Computed values

## Li2GeO3 (Cmc2_1)
PBE0 results
remark: of the electrons alone, at long wavelengths
RI: 1.66
optical anisotropy Δn: 0.0308
experiment: refractive index = 1.73 (orthorhombic, at 589 nm, single value)

## Ag6Mo10O33 (P-1)
HSE06 results
remark: it relaxed far from the starting structure; of the electrons alone, at long wavelengths
RI: 1.98
optical anisotropy Δn: 0.139

## baghdadite (Ca3ZrSi2O9), based on the r²SCAN-rVV10 crystal structure
r2SCAN results
remark: of the electrons alone, at long wavelengths
RI: 1.77
optical anisotropy Δn: 0.0263
experiment: refractive index = 1.67 (baghdadite, single crystal, at 589 nm, greatest principal value, natural, about 11% Ti on Zr site)

## orthorhombic BiTaO4
revPBE results
remark: of the electrons alone, at long wavelengths
RI: 2.37
optical anisotropy Δn: 0.0636

## SrGa2S4 (Fddd)
LDA results
remark: of the electrons alone, at long wavelengths
RI: 2.39
optical anisotropy Δn: 0.257

## γ-CuBr (F-43m), structure relaxed at the r²SCAN level
r²SCAN with independent particles and HSE06's gap, at 589 nm results
RI: 2.28
optical anisotropy Δn: 0.000
experiment: refractive index = 2.12 (cubic)

## cristobalite-like BPO4
RPBE results
remark: of the electrons alone, at long wavelengths
RI: 1.60
optical anisotropy Δn: 0.00592
experiment: refractive index = 1.597 (high-cristobalite type, at 589 nm, mean index), size of the birefringence = 0.0052 (at 1014 nm)

## seligmannite PbCuAsS3
revPBE+D3 results
remark: of the electrons alone, at long wavelengths
RI: 3.26
optical anisotropy Δn: 0.127

## BaNd2ZnO5 (I4/mcm)
BLYP results
remark: of the electrons alone, at long wavelengths
RI: 2.15
optical anisotropy Δn: 0.0169

## antifluorite Mg2Sn (Fm-3m), structure relaxed at the r²SCAN level
r²SCAN with independent particles and r²SCAN's gap results
remark: at long wavelengths
RI: 3.95
optical anisotropy Δn: 0.000
experiment: refractive index = 3.94

## B1 MgO
HSE06+D3 results
remark: of the electrons alone, at long wavelengths
RI: 1.72
optical anisotropy Δn: 0.000
experiment: refractive index = 1.74 (at 589 nm)

## calcite-type MgCO3
HSEsol results
remark: of the electrons alone, at long wavelengths
RI: 1.63
optical anisotropy Δn: 0.171
experiment: refractive index = 1.65 (magnesite, orientation-averaged, visible, relative to air), size of the birefringence = 0.208 (magnesite, single crystal)